DFT results

DFT-r2SCAN run on L10 NiPt (P4/mmm, no. 123), (101) surface plane finished: workfunction = 4.99 eV